Simulation summary

We ran DFT (r2SCAN) on near-interfacial V_O in an amorphous La2O3/SiO2 bilayer, both layers amorphous (5.8 Å into the amorphous SiO2 from interface 2, at a site bonded to 2 Si) (remark: one site in one model; includes a wider rearrangement of the stack; not converged with the cell's size; an unsure charge correction; the same calculation in HSE06 missed its lab check) and found that its Hubbard U of the defect level, U_eff, with q = +1 as the middle charge state is -2.74 eV.
When one impact of a neutral 25 eV Ne atom on rearranged form of amorphous Si3N4 with NH2 and NH (incident along the normal, on a line that passes 1.12 Å from N 4.2 Å below the top and 0.41 Å from Si 5.2 Å below the top, slab at 0 K, at the moment of the greatest force on the projectile) is calculated with DFT (r2SCAN) (remark: not checked against measurements; one trajectory, not a mean; a learned potential made the glass), the potential energy relative to the slab at rest and the projectile at infinity is 9.98 eV.
We ran PBEsol ΔSCF on r2SCAN+rVV10 geometries on a surface Zr atom (bonded to 6 O, and to Cl of the adsorbate; 1.3 Å below the adsorbate-free surface's top heavy atom; one of 4 alike) beside reacted WCl6 (split into Cl5W (on O and Zr) and Cl (on Zr)) on clean monoclinic ZrO2(-111) slab (coverage 0.75 per nm²) (remark: its lab check passed, but had no case like this; other products may be lower; less sure for a transition metal in a compound) and found that its ΔBE(Zr 3d5/2) vs. the substrate peak is -0.02 eV.
When the reaction MoO2F2(g) + 1/3 CH3CH(CH3)OH(g) → Mo(s) + CO2(g) + 1/3 H2O(g) + 2 HF(g) is calculated with r2SCAN+rVV10//rev-vdW-DF2 (remark: this method missed its lab check, putting depositions too far uphill), the reaction energy (electronic) is 1.77 eV, the reaction free energy at 200 °C with each gas at 1 bar is 0.51 eV, the reaction free energy at 300 °C with each gas at 1 bar is 0.26 eV and the reaction free energy at 400 °C with each gas at 1 bar is 0.01 eV.
When an O atom (of a hydroxyl; neighbours Zn at 1.90 Å (which has 4 O), Zn at 2.21 Å (5 O), In at 2.30 Å (6 O); H at 0.997 Å; 1.0 Å from the defect) at interstitial H (charge -1; as a hydroxyl; nearest metals Zn at 2.3 Å, Zn at 2.4 Å, Ga at 2.6 Å, Zn at 2.6 Å and In at 3.0 Å) in amorphous In-Ga-Zn-O (In:Ga:Zn = 1:3:6) is calculated with LAK on r2SCAN geometries (remark: such values missed their lab check; a learned potential made the glass; metals trap two of the electrons, and in HSE06 such forms are almost never as stable as charge +1; includes a lasting rearrangement of the glass; the sign means little, as η is near 1), the NQCC C_Q for ¹⁷O is -4.16 MHz and the asymmetry η_Q of the quadrupole coupling tensor is 0.83.
We ran B3LYP-D4/C-PCM on the second intermediate in the aqueous cleavage of the Si-O bond of Si(OSiH3)3-OH (a cluster model of SiO2) by water (helped by F⁻) (3 further explicit waters, etchant at 1 mol/L, associative path; at this point: adduct) and found that its Si–O distance to the leaving group is 2.019 Å.
When Si on Hf's site near the interface of orthorhombic Hf0.5Zr0.5O2(100) on amorphous SiO2 (6.3 Å into the orthorhombic Hf0.5Zr0.5O2 from interface 1, at a site bonded to 7 O) is calculated with hybrid DFT (HSE06) (remark: one site in one model; a metastable level; this method missed its lab check), the trap energy E_T − E_V for the 0/-1 transition, with respect to the a-SiO2 valence band is 5.77 eV, the (0/-1) charge transition level below the CBM of amorphous SiO2 is 1.70 eV, the thermodynamic transition level (-1/-2) with respect to the valence band maximum of orthorhombic Hf0.5Zr0.5O2 is 4.91 eV, the (-1/-2) transition level below the conduction band minimum of orthorhombic Hf0.5Zr0.5O2 is 0.66 eV, the trap energy E_T − E_V for the -1/-2 transition, with respect to the a-SiO2 valence band is 5.56 eV and the (-1/-2) charge transition level below the CBM of amorphous SiO2 is 1.91 eV.
When the gas-phase dissociative ionization e⁻ + MgCp(OSiMe3) → MgCp + OSiMe3⁺ (rearranged) + 2 e⁻ is calculated with PBE0-D3(BJ)//ωB97X-D3(BJ) (remark: not checked against measurements), the thermochemical reaction threshold ΔE(0 K) is 10.78 eV.
When a single Fe adatom at an A step (with a square microfacet) of Ru(0001) is calculated with transition-state theory on PBEsol (remark: the same calculation in r2SCAN+rVV10 missed its lab check on barriers), the hopping rate per path for step descent at 25 °C is 20 s⁻¹, the hopping rate per path for step descent at 100 °C is 3500 s⁻¹, the hopping rate per path for step descent at 250 °C is 1.3e+06 s⁻¹ and the hopping rate per path for step descent at 400 °C is 3.4e+07 s⁻¹.
We ran DD-PBE0 on HSE06 geometries on F on O's site next to Ga on Hf's site in HfZrO4 (Pc) (polar orthorhombic phase, Hf and Zr in alternate (001) planes, charge -1, spin 1/2, on the O site with 2 Hf and 1 Zr at a mean 2.11 Å, about C1 symmetry, nucleus: Zr with 7 O at 2.01 to 2.30 Å, 3.45 Å from the atom with the most spin) (remark: this charge is never the stable one; the sign means little, as η is near 1) and found that its e²qQ/h (⁹¹Zr) is 25.5 MHz.
When an N atom (in C6H18HfN3; bonded to 2 C and Hf; one of 3 alike) of the adsorbed product of the step Ge-H* + Hf(NMe2)4 → Ge-Hf(NMe2)3* + HNMe2 on H/Ge(111) (1 ML, one H on each top Ge) (coverage 0.80 per nm²) is calculated with HSE06 ΔSCF on r2SCAN+rVV10 geometries (remark: not checked against measurements; the product may have lower forms), the N 1s BE shift from N attached to 2 C and one Hf in TDMAHf vapor is 0.03 eV.
We ran DFT (PBEsol) on diffusion of Pd along the Σ11 (113)[1-10] symmetric tilt GB in fcc Cu (remark: the same calculation in r2SCAN missed its lab check) and found that its E_seg relative to the most stable bulk Cu site (negative = bound) is -0.12 eV.
We ran DFT (r2SCAN) on a C vacancy near the interface of SiO2 on the (1-100) face of 4H-SiC (5.6 Å into the 4H-SiC from interface 2, at a site bonded to 4 Si) (remark: one site in one model; the same calculation in HSE06 missed its lab check) and found that its Hubbard U of the defect level, U_eff, with q = +1 as the middle charge state is 0.26 eV, its Hubbard U of the defect level, U_eff, with q = 0 as the middle charge state is 0.81 eV and its Hubbard U of the defect level, U_eff, with q = -1 as the middle charge state is 0.15 eV.
We ran DD-PBE0 on HSE06 geometries on the Bi_Si–N_i pair in diamond cubic Si (Fd-3m, cubic) (charge +1, spin 1/2, about Cs symmetry, nucleus: Si with 1 N at 1.76 Å and 3 Si at 2.33 to 2.41 Å, 3.08 Å from the atom with the most spin) (remark: sensitive to the k-mesh; the isotropic part lacks core polarization) and found that its ²⁹Si isotropic hyperfine coupling constant is -55.2 MHz and its anisotropic HF interaction constant b for ²⁹Si (defined by A∥ = a + 2b) is -3.28 MHz.
We ran ωB97M-V/SMD//B3LYP-D4 on the cleavage of the Si–O bond by HF in water for the Si(OH)F2-OSiH3 cluster model of SiO2 (no further explicit waters, etchant at 1 mol/L, associative path) (remark: this method missed its lab check) and found that its ΔG‡(25 °C, largest rise from reactants or any earlier minimum) is 94.9 kJ mol⁻¹, its log10 of the Eyring rate constant per bond (s⁻¹) at 25 °C and 1 M etchant is -3.8 and its decimal logarithm of the second-order Eyring rate coefficient per bond in dm³ mol⁻¹ s⁻¹ at 25 °C and infinite dilution is -3.8.
We ran RPBE ΔSCF on r2SCAN+rVV10 geometries on a Si atom (in C8H21N2Si; bonded to 2 H and 2 N, and to 2 W of the surface) of reacted SiH2(NEt2)2 (split into C8H21N2Si (on W) and H (on W)) on bare W(110) (coverage 0.67 per nm²) (remark: its lab check passed, but had no case like this; other products may be lower) and found that its Si 2p3/2 binding energy (referenced to the Fermi level, calibrated to one measured line) is 100.68 eV.